gas-phase dissociative ionization e⁻ + Sn(tBu)(NMe2)2 → Sn(NMe2)2 + tBu⁺ + 2 e⁻
functional: ωB97M-V//ωB97X-D3(BJ)
remark: not checked against measurements
thermochemical threshold Eth(0 K): 7.20 eV

electron-impact ion-pair formation from gas-phase CHFI giving CFI⁺ and H⁻
functional: CCSD(T)//ωB97X-D3(BJ)
remark: not checked against measurements
thermochemical threshold Eth(0 K): 11.89 eV

the gas-phase dissociative electron attachment e⁻ + GeH2F2 → GeHF2 + H⁻
functional: CCSD(T)//ωB97X-D3(BJ)
remark: not checked against measurements
thermochemical threshold Eth(0 K): 2.90 eV

gas-phase dissociative electron attachment e⁻ + 2-C4F6 → CF3CCCF2 + F⁻, parent molecule: hexafluoro-2-butyne
functional: B2GP-PLYP-D3(BJ)//ωB97X-D3(BJ)
remark: not checked against measurements
thermochemical threshold Eth(0 K): 1.53 eV

gas-phase dissociative electron attachment e⁻ + CrO2H(OiPr) → CrO2(OiPr)⁻ + H
functional: B2GP-PLYP-D3(BJ)//ωB97X-D3(BJ)
remark: not checked against measurements; the double hybrid and the other functionals disagree
thermochemical threshold Eth(0 K): 1.11 eV

electron-induced heterolytic dissociation Ni(CO)2 → Ni(CO)⁻ + CO⁺ in the gas phase
functional: ωB97M-V//ωB97X-D3(BJ)
remark: not checked against measurements; unsure, as CCSD(T) disagrees
thermochemical threshold Eth(0 K): 15.53 eV

the gas-phase dissociative ionization e⁻ + InHEt2 → InHEt + C2H5⁺ + 2 e⁻
functional: CCSD(T)//ωB97X-D3(BJ)
remark: not checked against measurements
thermochemical threshold Eth(0 K): 10.59 eV

dissociative electron attachment to gas-phase W(CF3)Cl5 yielding Cl⁻ and W(CF3)Cl4
functional: ωB97M-V//ωB97X-D3(BJ)
remark: not checked against measurements
thermochemical threshold Eth(0 K): -1.57 eV

dissociative electron attachment to gas-phase AlCl3(AsH3) yielding Cl⁻ and AlCl2(AsH3)
functional: CCSD(T)//ωB97X-D3(BJ)
remark: not checked against measurements
thermochemical threshold Eth(0 K): 1.66 eV

dissociative electron attachment to gas-phase HNSi yielding SiN⁻ + H, parent molecule: iminosilylene
functional: CCSD(T)//ωB97X-D3(BJ)
remark: not checked against measurements
thermochemical threshold Eth(0 K): 2.39 eV

gas-phase dissociative electron attachment e⁻ + SnMe3I → SnMe2I⁻ + CH3
functional: PBE0-D3(BJ)//ωB97X-D3(BJ)
remark: not checked against measurements
thermochemical threshold Eth(0 K): 0.45 eV

appearance of O⁺ from gaseous V(O)H3 under electron impact (co-products: VH3 + 2 e⁻)
functional: PBE0-D3(BJ)//ωB97X-D3(BJ)
remark: not checked against measurements
thermochemical threshold Eth(0 K): 19.68 eV

dissociative electron attachment to gas-phase CF3CHFCHF2 yielding F⁻ and CF3CHFCHF, parent molecule: 1,1,1,2,3,3-hexafluoropropane
functional: B2GP-PLYP-D3(BJ)//ωB97X-D3(BJ)
remark: not checked against measurements
thermochemical threshold Eth(0 K): 1.53 eV

gas-phase dissociative electron attachment e⁻ + Mo(tBu)Cl5 → Mo(tBu)Cl4 + Cl⁻
functional: PBE0-D3(BJ)//ωB97X-D3(BJ)
remark: not checked against measurements; the neutral has a lower form
thermochemical threshold Eth(0 K): -2.15 eV

gas-phase dissociative electron attachment e⁻ + HfF4(SMe2) → HfF4⁻ + Me2S
functional: r2SCAN-D4//ωB97X-D3(BJ)
remark: not checked against measurements
thermochemical threshold Eth(0 K): 0.35 eV

gas-phase ion-pair formation e⁻ + SiMe3(CF3) → SiMe3⁺ + CF3⁻ + e⁻
functional: PBE0-D3(BJ)//ωB97X-D3(BJ)
remark: not checked against measurements
thermochemical threshold Eth(0 K): 8.51 eV